First-principles data

1. rhombohedral YMgPd4Zn2 [R-3m]: r²SCAN resistivity times mean free path along worst axis 16.7 ×10⁻¹⁶ Ω m²
2. tetragonal HoPt2Si2 [P4/nmm]: r²SCAN resistivity times mean free path along worst axis 19.4 ×10⁻¹⁶ Ω m²
3. orthorhombic Ti3Rh2Pt [Cmmm]: r²SCAN resistivity times mean free path along worst axis 11.1 ×10⁻¹⁶ Ω m²
4. tetragonal UIrGa5 [P4/mmm]: r²SCAN resistivity times mean free path along worst axis 125 ×10⁻¹⁶ Ω m²
5. monoclinic Y4Cu2Ga5 [P2/m]: r²SCAN resistivity times mean free path along worst axis 23.6 ×10⁻¹⁶ Ω m²
6. rhombohedral Sm2Zn17 [R-3m]: r²SCAN resistivity times mean free path along worst axis 20.9 ×10⁻¹⁶ Ω m²
7. orthorhombic ScRhAl2 [Pnma]: r²SCAN resistivity times mean free path along worst axis 76.2 ×10⁻¹⁶ Ω m²
8. Ba3Ga4Sn4 [Immm]: r²SCAN resistivity times mean free path along worst axis 78.3 ×10⁻¹⁶ Ω m²
9. orthorhombic SrAl [Pmmn]: r²SCAN resistivity times mean free path along worst axis 78.1 ×10⁻¹⁶ Ω m², spin polarisation of current 12 %
10. trigonal HgBiAs [P3m1]: r2SCAN+rVV10 resistivity times mean free path along worst axis 25.3 ×10⁻¹⁶ Ω m²
11. orthorhombic Ba2MgBi3 [Pnma]: r2SCAN+rVV10 resistivity times mean free path along worst axis 220 ×10⁻¹⁶ Ω m²
12. monoclinic Y4CuGa [C2/c]: r²SCAN resistivity times mean free path along worst axis 58.5 ×10⁻¹⁶ Ω m², spin polarisation of current 1 %
13. orthorhombic FeCo4Zn2 [Cmmm]: r²SCAN resistivity times mean free path along worst axis 15.1 ×10⁻¹⁶ Ω m², spin polarisation of current 76 %
14. trigonal Ba6RhPdIn [P312]: r²SCAN resistivity times mean free path along worst axis 77.0 ×10⁻¹⁶ Ω m²
15. Y3IrCu3 [C2/m]: r²SCAN resistivity times mean free path along worst axis 28.8 ×10⁻¹⁶ Ω m²
16. orthorhombic Cm2PN4 [Pnma]: r²SCAN resistivity times mean free path along worst axis 51.5 ×10⁻¹⁶ Ω m², spin polarisation of current 100 %